| Formula | Space group | Case | Theory | Result |
|---|---|---|---|---|
| Cs2Ti2Sb2O | C2/m | double counting: fixed, kelvin: 600 | PBEsol+DMFT at 600 K with a fixed double counting, paramagnetic | energy gap from paramagnetic DMFT 0.0 eV; DMFT mass enhancement 1/Z 2.0; Sommerfeld parameter γ per f.u. in dynamical mean-field theory (DMFT) 46.7 mJ/(mol K²); largest screened local moment along one axis from paramagnetic DMFT 0.7 Bohr magnetons; largest unscreened (instantaneous) local moment along one axis within DMFT 1.62 Bohr magnetons |
| rutile NbO2 | P42/mnm | - | DFT-PBE | total magnetic moment per atom 0.00 Bohr magnetons per atom |
| tetragonal TlAg₅Se₃ | P4/nbm | - | DFT-PBE | formation energy from the elements -0.13 eV per atom |
| K2BaO2 | I-42d | - | DFT-r2SCAN | mean atomic volume 24.4 Å³/atom |